α-cristobalite SiO2(101) with 4.9 single silanols per nm², etch step (*O)2SiF2 + CHF3(g) → (*O)SiF3 + *OCHF2 (CHF3 breaking the Si-O back bond; once the site has reacted with 1 HF), 1.63 nm² cell by r2SCAN+rVV10 (remark: so low a frequency is only rough) → lower limit of the transition-state imaginary vibrational frequency 161 cm^-1
amorphous indium gallium zinc oxide with an atomic ratio of In:Ga:Zn = 2:1:3, O atom (bonded to 1 In and 3 Zn; 3.06 Å from the defect) at interstitial H (charge -1; as a hydroxyl; nearest metals Zn at 2.3 Å, Zn at 2.4 Å, Zn at 2.5 Å, In at 2.5 Å and Zn at 2.7 Å) by LAK on r2SCAN geometries (remark: such values missed their lab check; a learned potential made the glass; it may ionize in a larger cell; metals trap two of the electrons, and in HSE06 such forms are almost never as stable as charge +1; includes a lasting rearrangement of the glass; the sign means little, as η is near 1) → C_Q(¹⁷O) 1.59 MHz
amorphous indium gallium zinc oxide with an atomic ratio of In:Ga:Zn = 2:1:1, O atom (bonded to 2 In and 1 Ga; 2.41 Å from the defect) at interstitial H (charge -1; as H on metal; nearest metals Ga at 1.5 Å, In at 2.3 Å, In at 2.9 Å, In at 3.1 Å and In at 3.3 Å) by r2SCAN meta-GGA (remark: such values missed their lab check; a learned potential made the glass; usually not the lowest form at this charge; includes a lasting rearrangement of the glass) → C_Q(¹⁷O) 5.96 MHz, EFG asymmetry parameter η 0.16
decomposition of chemisorbed or physisorbed SiClCH₂CHCH₂ to surface-bound SiCH₂CHCH₂ and Cl on Co/Si-terminated CoSi(100) by harmonic transition-state theory on RPBE//rev-vdW-DF2 (remark: close to its periodic image, so may depend on the cell's size) → log10 k_fwd (s⁻¹) at 200 °C 9.1, log10 k_fwd (s⁻¹) at 300 °C 9.8, log10 k_fwd (s⁻¹) at 400 °C 10.3, log10 of the reverse rate coefficient in s⁻¹ per surface site at 300 °C, for unit coverages of the reacting species 11.0
isolated neutral He–Tl atom pair, spin-polarized (unrestricted), lowest state found by scalar-relativistic ωB97M-V (remark: unlike r2SCAN's) → net number of unpaired spins at a separation of 0.4 Å 1, net number of unpaired spins at a separation of 0.45 Å 1, net number of unpaired spins at a separation of 0.5 Å 1, net number of unpaired spins at a separation of 0.6 Å 1
a single Cu adatom on Cu(111) with Co in a quarter of its top layer by DFT (PBEsol) (remark: the added element's arrangement is assumed) → minimum adatom–Cu distance at the TS of the lowest-barrier hop 2.29 Å, vertical distance above the clean surface's outermost atom at the saddle of the minimum-barrier hop 1.77 Å, Bader charge at the saddle point for the most favorable hop 0.05 e, absolute value of the Hirshfeld-projected spin moment on the adatom, easiest-hop TS 0.00 μ_B
Ru substituting for Mo in amorphous Mo₂C, site-averaged by RPBE on r2SCAN geometries (remark: not checked against measurements; a learned potential made the glass; sites were chosen for an easy hop of the host's atom) → barrier to jump into a neighbouring Mo vacancy 0.83 eV
the gas-phase ion-pair formation e⁻ + SiCl(OEt) → SiCl⁻ + OEt⁺ (rearranged) + e⁻ by CCSD(T)//ωB97X-D3(BJ) (remark: not checked against measurements) → thermochemical threshold E_th(0 K) 9.93 eV
sinoite (Si₂ON₂), tantalum in an interstitial position by DD-RSH-CAM (remark: a lower state may be missing; spin-orbit coupling matters here, and is left out; less sure for a partly filled d or f shell; the host's gap may be too wide; this method missed its lab check) → charge-state transition level (3+/2+) referenced to the VBM 2.85 eV, charge-state transition level (3+/2+) under the CBM 5.26 eV, charge-state transition level (2+/1+) referenced to the VBM 4.67 eV, charge-state transition level (2+/1+) under the CBM 3.44 eV, charge-state transition level (1+/0) referenced to the VBM 5.09 eV, charge-state transition level (1+/0) under the CBM 3.02 eV
three-coordinated Ge defect (2 × Ge, 1 × O neighbors) near the interface of Ge(001) with HfO₂, 0.4 Å into the Ge from interface 2, the lower (001) face of Ge against HfO2, total charge 0, reaction: Ge• + H2 → Ge-H + H by r2SCAN meta-GGA (remark: one path at one site in one model; the released atom ends up bonded, not free; not checked against measurements) → reaction energy from isolated reactants to isolated products 1.62 eV
the aqueous reaction HF + GeH(OH)(GeH3)2 → H2 + GeF(OH)(GeH3)2, undissociated molecules at 1 mol/L in pure water, no explicit solvent by PBE0-D3(BJ)/SMD//B3LYP-D4 (remark: checked against only a few measurements; the continuum hydrates HF too weakly) → Gibbs free energy of reaction at 25 °C -42.6 kJ mol⁻¹
Mo-substitutional Si in freestanding ML 2H-MoSe₂ by HSE06 hybrid DFT (remark: the spin is unsure; may be a broken-symmetry spin state; such sites, shapes and spins missed their lab check) → total magnetic moment (spin only) in charge state +1 1 μ_B
GaS monolayer, free-standing, with one top-side S point vacancy and one Sn atom by HSE06+rVV10 on r2SCAN+rVV10 geometries (remark: the same calculation in r2SCAN+rVV10 missed its lab check) → E_b at the lowest-energy site, relative to the free atom (positive = bound) 2.60 eV, E_TS − E_free atom for penetration through the sheet 0.03 eV, energy relative to an adatom on the pristine sheet at its deepest site -1.81 eV, E_TS for penetration vs. adatom on the pristine sheet 0.82 eV
tetragonal (P42/nmc) phase of ZrO₂ doped with Mg on 3.12% of cation sites, with 1.56% of the O sites vacant for charge compensation, lattice-matched to the polar phase's (111) plane under +1% biaxial strain, own minimum-energy orientation, cation disorder from a single Zr₃₁MgO₆₃ SQS by HSE06 on r2SCAN+rVV10 geometries (remark: the same calculation in r2SCAN+rVV10 missed its lab check) → energy above the polar Pca2_1 film 18.5 meV per formula unit
amorphous In-Ga-Zn oxide (In:Ga:Zn = 2:2:1), O atom (bonded to 2 In and 1 Ga at 1.87 to 2.17 Å), defect-free, quenched sample 7 by LAK on r2SCAN geometries (remark: such values missed their lab check; a learned potential made the glass) → C_Q(¹⁷O) 5.09 MHz
loss of CH₃CH(CH₂)CH₃ from Ti(CH₃CH(CH₂)CH₃)Cl₃* to form TiCl₃* + CH₃CH(CH₂)CH₃* on γ-TiAl(110) (Al-terminated) by harmonic transition-state theory on r2SCAN+rVV10//rev-vdW-DF2 (remark: the same calculation in rev-vdW-DF2 missed its lab check on barriers; the energy of spin polarization is rev-vdW-DF2's; the slab's lower magnetic state isn't used) → log10 of the reverse rate coefficient in s⁻¹ per surface site at 300 °C, for unit coverages of the reacting species 10.5